formula & symmetry & theory & modulus of rigidity (G) [GPa] & Young's modulus E [GPa] \\
\hline
cementite-type Pd₃Si & - & PBEsol & 51 & 139 \\
SrCa2CdO4 & R-3m & r²SCAN & 62 & 157 \\
Cs2Cu2SnS4 & Fddd & r2SCAN+rVV10 & 8 & 22 \\
In32GeBi30Te & Cm & r2SCAN+rVV10 & 14 & 38 \\